Ag3Sn2Si3P6 (space group I-43m), (110) surface by r2SCAN meta-GGA (remark: may be polar) -> γ_surf 0.8 J/m2
(110) Cs2PdP2 surface (space group Cmcm) by r2SCAN+rVV10 -> γ_surf 0.3 J/m2
(101) LaTh2CuAs4 surface (space group I-42d) by r2SCAN meta-GGA -> γ_surf 1.1 J/m2
RuAs (ruthenium monoarsenide) (space group P63/mmc), (11-20) surface plane by r2SCAN meta-GGA (remark: perhaps lowered by a distortion) -> γ_surf 1.0 J/m2
(110) HgGaAlSiAs4 surface (space group I-4) by r2SCAN meta-GGA -> γ_surf 0.7 J/m2
(112) TaW2B surface (space group I41/amd) by r2SCAN meta-GGA -> γ_surf 3.4 J/m2
CsGaSb4 (space group Pnma), (001) surface by r2SCAN+rVV10 (remark: may be polar) -> γ_surf 0.5 J/m2
(101) LiAgPbSiS4 surface (space group I-4) by r2SCAN+rVV10 (remark: perhaps lowered by a distortion) -> γ_surf 0.8 J/m2
(111) Sc4Ga4Ti8TaNb3Sb4O48 surface (space group Cm) by r2SCAN meta-GGA -> γ_surf 1.4 J/m2
MnNi2Ge3 (space group Pnma), (121) surface by r2SCAN meta-GGA -> γ_surf 1.3 J/m2
(C2H6)(CH4)(HCl)2(PBrF2) (space group P-1), (100) surface, another cut by r2SCAN+rVV10 (remark: perhaps lowered by a distortion) -> γ_surf 0.1 J/m2
(111) AgCd3 surface (space group Pm-3m) by r2SCAN meta-GGA -> γ_surf 0.4 J/m2
(101) Y2PtO5 surface (space group C2/m) by DFT (PBEsol) -> γ_surf 1.3 J/m2
(001) U2V2C3 surface (space group C2/m) by r2SCAN meta-GGA -> γ_surf 2.0 J/m2
VSi2 (vanadium disilicide) (space group Ccce), (312) surface plane by r2SCAN meta-GGA -> γ_surf 2.0 J/m2
(100) AgBiO2 surface (space group Aem2) by r2SCAN+rVV10 -> γ_surf 0.9 J/m2
TlBiSe2 (thallium bismuth diselenide) (space group P4/mmm), (210) surface plane by r2SCAN+rVV10 (remark: perhaps lowered by a distortion) -> γ_surf 0.3 J/m2
(001) GeAs2S surface (space group Pmn21) by r2SCAN+rVV10 -> γ_surf 0.5 J/m2
(013) BaWON2 surface (space group Pna21) by r2SCAN meta-GGA -> γ_surf 1.0 J/m2
(210) NaNbSb2O6 surface (space group Pa-3) by r2SCAN+U -> γ_surf 0.7 J/m2
CsK8Br (space group P3m1), (10-13) surface by r2SCAN+rVV10 -> γ_surf 0.1 J/m2
Ga4SnSb3 (space group I-42m), (211) surface by r2SCAN meta-GGA -> γ_surf 0.6 J/m2
(01-18) SnTe4 surface (space group R-3m) by r2SCAN+rVV10 -> γ_surf 0.3 J/m2
KHg2AlTe4 (space group C2221), (010) surface by r2SCAN meta-GGA (remark: may be polar) -> γ_surf 0.5 J/m2